DFT results

| compound | case | theory | remark | result |
|---|---|---|---|---|
| amorphous-phase Hf2Si2O5N2 | reaction Si-O + NH3 → Si-NH2 + H-O of one molecule with one Si-O bond, at one 1.65 Å bond picked as typical, with the attacked Si bonded to 2 O and 2 N, and the leaving O to 1 Si and 2 Hf at angles of 85° and 133° to the bond | r2SCAN+rVV10 | a learned potential made the glass; other bonds change too; the highest of 2 saddles; includes a lasting rearrangement of the glass; a higher saddle may lie on the way | zero-point correction to the transition-state energy (relative to the free gas and the empty glass) 0.07 eV |
| low-cristobalite SiO2(101) with 4.9 single silanol groups per square nanometre | reaction O-Co(C5H5)* + MeOH → O-Co(OMe)* + CpH (co-reactant's ligand exchange; following O-H* + CoCp2 → O-Co(C5H5)* + CpH; the grafted Co is bonded to one O and one OH of the surface), 1.63 nm² cell | r2SCAN+rVV10 | the reference surface isn't in its lowest form; the reference surface relaxed to a lower form | zero-point correction to the transition-state energy (relative to the separated reactants) -0.07 eV; zero-point correction to the reaction energy (from the separated reactants to the separated products) -0.01 eV |
| amorphous-phase Ga2O3 | reaction Ga-O + H2 → Ga-H + H-O of one molecule with one Ga-O bond, at one 1.79 Å bond picked for a low transition state, with the attacked Ga bonded to 4 O, and the leaving O to 2 Ga at an angle of 103° to the bond | r2SCAN+rVV10 | a learned potential made the glass; other bonds change too; reducing the cations instead may be far more favourable; includes a lasting rearrangement of the glass | zero-point correction to the transition-state energy (relative to the free gas and the empty glass) 0.12 eV; zero-point correction to the reaction energy (from the free gas and the empty glass) 0.23 eV |
| amorphous Si2N2O | reaction Si-N + CH3OH → Si-OCH3 + H-N of one molecule with one Si-N bond, at one 1.72 Å bond picked for a low transition state, with the attacked Si bonded to 1 O and 3 N, and the leaving N to 3 Si at angles of 87° and 122° to the bond | r2SCAN+rVV10 | a learned potential made the glass; the attacked bond doesn't fully break | zero-point correction to the transition-state energy (relative to the free gas and the empty glass) 0.00 eV; zero-point correction to the reaction energy (from the free gas and the empty glass) 0.12 eV |
| Si(100)-(2×1) passivated with one I per dimer atom (two per dimer) | etch step (*Si)2(*SiI)SiI + I(g) → Si-I-Si, with the radical bridging the two atoms whose bond has parted (I• breaking the Si-Si back bond), 1.18 nm² cell | r2SCAN+rVV10 | includes the strain of a crowded layer; its electronic state is in doubt; the saddle may be that of another motion; without the halogen atom's spin-orbit coupling | zero-point correction to the transition-state energy (relative to the separated reactants) -0.01 eV |
| amorphous-phase Al2SiO5 | reaction Si-O + H2 → Si-H + H-O of one molecule with one Si-O bond, at one 1.62 Å bond picked as typical, with the attacked Si bonded to 5 O, and the leaving O to 1 Si and 2 Al at angles of 93° and 132° to the bond | r2SCAN+rVV10 | a learned potential made the glass; other bonds change too; rough, as the saddle's unstable mode wasn't resolved; the attacked bond doesn't fully break | zero-point correction to the transition-state energy (relative to the free gas and the empty glass) 0.21 eV |
| fluorinated bixbyite Y2O3(111), F areal density 3.1 × 10¹⁴ cm⁻² | ligand transfer F* + TiCl4 → Cl* + TiFCl3, which hands Cl to a top Y atom (originally bonded to 3 O and 3 F), 1.94 nm² cell | r2SCAN+rVV10 | the saddle covers only part of the step | zero-point correction to the transition-state energy (relative to the separated reactants) -0.01 eV |
| B/P co-doped amorphous silica (3 B and 2 P per 14 Si, Si28B6P4O75 supercell) | reaction P-O + H2S → P-SH + H-O of one molecule with one P-O bond, at one 1.57 Å bond picked for a low transition state and for a low product, with the attacked P bonded to 4 O, and the leaving O to 1 P and 1 Si at an angle of 151° to the bond | r2SCAN+rVV10 | the glass is a bond-switching model; other bonds change too; the highest of 2 saddles; a higher saddle may lie on the way | zero-point correction to the transition-state energy (relative to the free gas and the empty glass) 0.10 eV |
| fluorine-doped silicate glass (SiOF) with 7 at% F (Si36F8O68 supercell) | reaction Si-O + HBr → Si-Br + H-O of one molecule with one Si-O bond, at one 1.63 Å bond picked for a low product, with the attacked Si bonded to 4 O, and the leaving O to 2 Si at an angle of 128° to the bond | r2SCAN+rVV10 | the glass is a bond-switching model; the highest of 2 saddles | zero-point correction to the transition-state energy (relative to the free gas and the empty glass) 0.13 eV |
| hydrogenated amorphous silicon-carbon alloy (a-SiC:H) with 42 at.% H (model composition Si40C44H60) | reaction Si-C + H2S → Si-SH + H-C of one molecule with one Si-C bond, at one 1.9 Å bond picked as typical, with the attacked Si bonded to 4 C, and the leaving C to 2 H and 2 Si at angles of 106°, 108° and 109° to the bond | r2SCAN+rVV10 | the glass is a bond-switching model; other bonds change too; the highest of 2 saddles; rough, as the saddle's unstable mode wasn't resolved | zero-point correction to the transition-state energy (relative to the free gas and the empty glass) 0.13 eV |
| LaF3(0001) | ligand transfer F* + SiF2Cl2 → Cl* + SiF3Cl, which hands Cl to a top La atom (originally bonded to 9 F), 1.33 nm² cell | r2SCAN+rVV10 | other bonds change too; the saddle covers only a later part of the step | zero-point correction to the transition-state energy (relative to the separated reactants) 0.03 eV |